We ran r²SCAN on a Zn atom (bonded to 4 O; 3.04 Å from the defect) at interstitial H (charge -1; as H on metal; nearest metals Zn at 1.7 Å, In at 1.8 Å, Zn at 3.0 Å, In at 3.2 Å and In at 3.3 Å) in amorphous In-Zn oxide (In:Zn = 2:1) (remark: not checked against measurements; a learned potential made the glass; usually not the lowest form at this charge; without the cell's charged background, about 0.2 eV higher per unit of positive charge; with the core hole its sign may differ) and found that its initial-state Zn 1s binding-energy shift (relative to its element's mean in the defect-free film) is 0.01 eV and its initial-state Zn 1s binding-energy shift (relative to the same atom without the defect) is 0.17 eV.
We ran r²SCAN on a Zn atom (bonded to 5 O; 3.86 Å from the defect) at an O vacancy holding two H (charge 0; as two H on metals; the missing O was bonded to 3 In and 1 Ga; nearest metals Ga at 1.9 Å, In at 2.3 Å, In at 2.3 Å, In at 2.4 Å and In at 3.5 Å) in amorphous mixed oxide of indium, gallium and zinc in the atomic proportions 5:1:3 (remark: not checked against measurements; a learned potential made the glass; with the core hole its sign may differ) and found that its initial-state Zn 1s binding-energy shift (relative to its element's mean in the defect-free film) is -0.14 eV and its initial-state Zn 1s binding-energy shift (relative to the same atom without the defect) is -0.02 eV.
When a Zn atom (bonded to 4 O; 3.72 Å from the defect) at interstitial H (charge -1; as a hydroxyl; nearest metals In at 2.6 Å, In at 2.7 Å, In at 2.7 Å, Zn at 2.9 Å and Zn at 3.1 Å) in amorphous InZnO_x (In/Zn = 1/1) is calculated with r²SCAN (remark: not checked against measurements; a learned potential made the glass; metals trap two of the electrons, and in HSE06 such forms are almost never as stable as charge +1; includes a lasting rearrangement of the glass; without the cell's charged background, about 0.2 eV higher per unit of positive charge; with the core hole its sign may differ), the initial-state Zn 1s binding-energy shift (relative to its element's mean in the defect-free film) is 0.12 eV and the initial-state Zn 1s binding-energy shift (relative to the same atom without the defect) is 0.41 eV.
We ran r²SCAN on a Zn atom (bonded to 4 O; 3.47 Å from the defect) at an O vacancy (charge 0; the missing O was bonded to 1 In and 3 Zn; nearest metals In at 1.7 Å, Zn at 1.8 Å, Zn at 1.9 Å, Zn at 2.3 Å and Zn at 3.4 Å) in amorphous InZnO_x (In/Zn = 1/3) (remark: not checked against measurements; a learned potential made the glass; with the core hole its sign may differ) and found that its initial-state Zn 1s binding-energy shift (relative to its element's mean in the defect-free film) is 0.17 eV and its initial-state Zn 1s binding-energy shift (relative to the same atom without the defect) is -0.16 eV.
We ran r²SCAN on a Zn atom (bonded to 4 O; 3.73 Å from the defect) at an O vacancy (charge 0; the missing O was bonded to 2 Ga and 1 Zn; nearest metals In at 2.1 Å, Zn at 2.1 Å, Ga at 2.2 Å, Ga at 2.9 Å and In at 3.2 Å) in amorphous InGaZnO$_{4}$ (remark: not checked against measurements; a learned potential made the glass; with the core hole its sign may differ) and found that its initial-state Zn 1s binding-energy shift (relative to its element's mean in the defect-free film) is 0.25 eV and its initial-state Zn 1s binding-energy shift (relative to the same atom without the defect) is 0.23 eV.
When a Zn atom (bonded to 5 O; 3.16 Å from the defect) at interstitial H (charge -1; as H on metal; nearest metals In at 1.8 Å, In at 2.0 Å, Zn at 3.0 Å, Zn at 3.0 Å and Zn at 3.2 Å) in amorphous mixed oxide of indium, gallium and zinc in the atomic proportions 1:1:4 is calculated with r²SCAN (remark: not checked against measurements; a learned potential made the glass; usually not the lowest form at this charge; includes a lasting rearrangement of the glass; without the cell's charged background, about 0.2 eV higher per unit of positive charge; with the core hole its sign may differ), the initial-state Zn 1s binding-energy shift (relative to its element's mean in the defect-free film) is -0.17 eV and the initial-state Zn 1s binding-energy shift (relative to the same atom without the defect) is 0.15 eV.
We ran r²SCAN on a Zn atom (bonded to 4 O; 2.88 Å from the defect) at an O vacancy holding two H (charge 0; as two H on metals; the missing O was bonded to 4 Zn; nearest metals Zn at 1.7 Å, Zn at 1.8 Å, Zn at 2.8 Å, Zn at 2.9 Å and Zn at 3.7 Å) in amorphous Ga-Zn oxide (Ga:Zn = 1:5) (remark: not checked against measurements; a learned potential made the glass; with the core hole its sign may differ) and found that its initial-state Zn 1s binding-energy shift (relative to its element's mean in the defect-free film) is 0.80 eV and its initial-state Zn 1s binding-energy shift (relative to the same atom without the defect) is 0.57 eV.
When a Zn atom (bonded to 4 O; 3.96 Å from the defect) at an O vacancy holding two H (charge 0; as two H on metals; the missing O was bonded to 1 In, 1 Ga and 2 Zn; nearest metals Zn at 2.0 Å, Zn at 2.0 Å, Ga at 2.5 Å, In at 2.8 Å and Zn at 3.1 Å) in amorphous mixed oxide of indium, gallium and zinc in the atomic proportions 2:1:2 is calculated with r²SCAN (remark: not checked against measurements; a learned potential made the glass; includes a lasting rearrangement of the glass; with the core hole its sign may differ), the initial-state Zn 1s binding-energy shift (relative to its element's mean in the defect-free film) is -0.19 eV and the initial-state Zn 1s binding-energy shift (relative to the same atom without the defect) is 0.05 eV.
We ran r²SCAN on a Zn atom (bonded to 4 O; 2.87 Å from the defect) at an O vacancy holding one H (charge -1; as H on metal; the missing O was bonded to 1 In and 2 Zn; nearest metals Zn at 1.9 Å, Zn at 2.3 Å, Zn at 2.9 Å, In at 2.9 Å and Zn at 3.3 Å) in amorphous mixed oxide of indium, gallium and zinc in the atomic proportions 1:1:2 (remark: not checked against measurements; a learned potential made the glass; it may ionize in a larger cell; metals trap two of the electrons, and in HSE06 such forms are almost never as stable as charge +1; includes a lasting rearrangement of the glass; without the cell's charged background, about 0.2 eV higher per unit of positive charge; with the core hole its sign may differ) and found that its initial-state Zn 1s binding-energy shift (relative to its element's mean in the defect-free film) is 0.29 eV and its initial-state Zn 1s binding-energy shift (relative to the same atom without the defect) is 0.42 eV.
We ran r²SCAN on a Zn atom (bonded to 4 O; 3.30 Å from the defect) at interstitial H (charge +1; as a hydroxyl; nearest metals Zn at 2.2 Å, Zn at 2.3 Å, Zn at 2.4 Å, In at 2.8 Å and In at 2.9 Å) in amorphous mixed oxide of indium, gallium and zinc in the atomic proportions 5:1:6 (remark: not checked against measurements; a learned potential made the glass; without the cell's charged background, about 0.2 eV higher per unit of positive charge; with the core hole its sign may differ) and found that its initial-state Zn 1s binding-energy shift (relative to its element's mean in the defect-free film) is 0.19 eV and its initial-state Zn 1s binding-energy shift (relative to the same atom without the defect) is 0.06 eV.
We ran r²SCAN on a Zn atom (neighbours O at 1.97, 2.00, 2.01 and 2.02 Å; nearest metal Zn at 3.04 Å) in amorphous In-Ga-Zn oxide (In:Ga:Zn = 1:4:1) (defect-free, quenched sample 2) (remark: not checked against measurements; a learned potential made the glass) and found that its initial-state Zn 1s binding-energy shift (relative to its element's mean in the defect-free film) is 0.03 eV.
When a Zn atom (bonded to 4 O; 2.67 Å from the defect) at interstitial H (charge -1; as H on metal; nearest metals Ga at 1.6 Å, Ga at 1.9 Å, Ga at 2.6 Å, Zn at 2.7 Å and Zn at 3.2 Å) in amorphous GaZnO_x (Ga/Zn = 2/1) is calculated with r²SCAN (remark: not checked against measurements; a learned potential made the glass; usually not the lowest form at this charge; without the cell's charged background, about 0.2 eV higher per unit of positive charge; with the core hole its sign may differ), the initial-state Zn 1s binding-energy shift (relative to its element's mean in the defect-free film) is 0.40 eV and the initial-state Zn 1s binding-energy shift (relative to the same atom without the defect) is 0.07 eV.
When a Zn atom (neighbours O at 2.01, 2.08 and 2.11 Å; H at 1.70 Å; nearest metal Ga at 2.97 Å; 1.7 Å from the defect) at interstitial H (charge -1; as H on metal; nearest metals Zn at 1.7 Å, Zn at 1.7 Å, Zn at 2.9 Å, Ga at 3.0 Å and Zn at 3.3 Å) in amorphous mixed oxide of indium, gallium and zinc in the atomic proportions 1:3:6 is calculated with r²SCAN (remark: not checked against measurements; a learned potential made the glass; usually not the lowest form at this charge; includes a lasting rearrangement of the glass; without the cell's charged background, about 0.2 eV higher per unit of positive charge; with the core hole its sign may differ), the initial-state Zn 1s binding-energy shift (relative to its element's mean in the defect-free film) is 0.83 eV and the initial-state Zn 1s binding-energy shift (relative to the same atom without the defect) is 0.58 eV.
When a Zn atom (bonded to 5 O; 3.44 Å from the defect) at an O vacancy (charge 0; the missing O was bonded to 2 Ga and 1 Zn; nearest metals Ga at 1.5 Å, Ga at 1.6 Å, Zn at 2.1 Å, Zn at 3.4 Å and Ga at 3.5 Å) in amorphous mixed oxide of indium, gallium and zinc in the atomic proportions 1:2:1 is calculated with r²SCAN (remark: not checked against measurements; a learned potential made the glass; with the core hole its sign may differ), the initial-state Zn 1s binding-energy shift (relative to its element's mean in the defect-free film) is -0.20 eV and the initial-state Zn 1s binding-energy shift (relative to the same atom without the defect) is -0.02 eV.
When a Zn atom (bonded to 5 O; to 4 O without the defect; 3.55 Å from the defect) at an O vacancy (charge 0; the missing O was bonded to 4 Zn; nearest metals Zn at 1.7 Å, Zn at 1.9 Å, Zn at 2.1 Å, Zn at 2.8 Å and Zn at 2.9 Å) in amorphous InZnO_x (In/Zn = 1/5) is calculated with r²SCAN (remark: not checked against measurements; a learned potential made the glass; it may ionize in a larger cell; with the core hole its sign may differ), the initial-state Zn 1s binding-energy shift (relative to its element's mean in the defect-free film) is -0.18 eV and the initial-state Zn 1s binding-energy shift (relative to the same atom without the defect) is -0.06 eV.
When a Zn atom (neighbours O at 1.89, 2.03 and 2.08 Å; H at 1.63 Å; nearest metal Ga at 2.99 Å; 1.63 Å from the defect) at an O vacancy holding two H (charge 0; as two H on metals; the missing O was bonded to 1 In, 1 Ga and 2 Zn; nearest metals Zn at 1.9 Å, Ga at 1.9 Å, Zn at 2.2 Å, In at 2.8 Å and Ga at 3.4 Å) in amorphous In-Ga-Zn oxide (In:Ga:Zn = 3:1:2) is calculated with r²SCAN (remark: not checked against measurements; a learned potential made the glass; with the core hole its sign may differ), the initial-state Zn 1s binding-energy shift (relative to its element's mean in the defect-free film) is 0.33 eV and the initial-state Zn 1s binding-energy shift (relative to the same atom without the defect) is 0.31 eV.
When a Zn atom (bonded to 5 O; 3.05 Å from the defect) at an O vacancy (charge 0; the missing O was bonded to 2 Ga and 2 Zn; nearest metals Zn at 1.7 Å, Ga at 1.8 Å, Ga at 1.8 Å, Zn at 2.6 Å and Zn at 3.1 Å) in amorphous GaZnO_x (Ga/Zn = 1/1) is calculated with r²SCAN (remark: not checked against measurements; a learned potential made the glass; with the core hole its sign may differ), the initial-state Zn 1s binding-energy shift (relative to its element's mean in the defect-free film) is 0.07 eV and the initial-state Zn 1s binding-energy shift (relative to the same atom without the defect) is 0.12 eV.
When a Zn atom (bonded to 4 O; to 5 O without the defect; 2.62 Å from the defect) at an O vacancy holding one H (charge -1; as H on metal; the missing O was bonded to 2 In, 1 Ga and 1 Zn; nearest metals Ga at 1.8 Å, In at 1.9 Å, Zn at 2.6 Å, In at 3.0 Å and Ga at 3.6 Å) in amorphous mixed oxide of indium, gallium and zinc in the atomic proportions 1:3:2 is calculated with r²SCAN (remark: not checked against measurements; a learned potential made the glass; it may ionize in a larger cell; metals trap two of the electrons, and in HSE06 such forms are almost never as stable as charge +1; without the cell's charged background, about 0.2 eV higher per unit of positive charge; with the core hole its sign may differ), the initial-state Zn 1s binding-energy shift (relative to its element's mean in the defect-free film) is 0.30 eV and the initial-state Zn 1s binding-energy shift (relative to the same atom without the defect) is 0.34 eV.
When a Zn atom (bonded to 4 O; 3.92 Å from the defect) at interstitial H (charge -1; as a hydroxyl; nearest metals Zn at 2.4 Å, Zn at 2.4 Å, Ga at 2.5 Å, Zn at 2.6 Å and Ga at 2.8 Å) in amorphous mixed oxide of indium, gallium and zinc in the atomic proportions 4:2:3 is calculated with r²SCAN (remark: not checked against measurements; a learned potential made the glass; it may ionize in a larger cell; metals trap two of the electrons, and in HSE06 such forms are almost never as stable as charge +1; without the cell's charged background, about 0.2 eV higher per unit of positive charge; with the core hole its sign may differ), the initial-state Zn 1s binding-energy shift (relative to its element's mean in the defect-free film) is -0.24 eV and the initial-state Zn 1s binding-energy shift (relative to the same atom without the defect) is -0.18 eV.
We ran r²SCAN on a Zn atom (bonded to 4 O; to 5 O without the defect; 3.96 Å from the defect) at an O vacancy holding one H (charge +1; as H on metal; the missing O was bonded to 1 In and 3 Zn; nearest metals Zn at 1.6 Å, Zn at 2.3 Å, In at 2.3 Å, Zn at 2.9 Å and Zn at 3.6 Å) in amorphous In-Zn oxide (In:Zn = 1:2) (remark: not checked against measurements; a learned potential made the glass; includes a lasting rearrangement of the glass; without the cell's charged background, about 0.2 eV higher per unit of positive charge; with the core hole its sign may differ) and found that its initial-state Zn 1s binding-energy shift (relative to its element's mean in the defect-free film) is 0.01 eV and its initial-state Zn 1s binding-energy shift (relative to the same atom without the defect) is 0.23 eV.